Within r2SCAN, WC-type zirconium monotelluride is found to have an E<sub>f</sub> of -1.0 eV per atom.
Within r2SCAN, MnFeB<sub>2</sub> (No. 38) is found to have an E<sub>f</sub> of -0.4 eV per atom.
Within r2SCAN, lead orthogermanate (No. 135) is found to have an E<sub>f</sub> of -1.5 eV per atom.
Within r2SCAN, Sn2O3 (R-3) is found to have an E<sub>f</sub> of -1.6 eV per atom.